{"formula": "H-transfer step from adsorbed CH2CH(CH2)OH to the Ir(111) surface, CH2CH(CH2)OH* → CH2C(CH2)OH* + H*", "xc": "harmonic transition-state theory on RPBE//rev-vdW-DF2", "log10 kf(200 °C) in s⁻¹": 10.2, "log10 kf(300 °C) in s⁻¹": 10.9, "log10 kf(400 °C) in s⁻¹": 11.3, "log10 kb (s⁻¹ per site, unit coverages) at 300 °C": 6.6}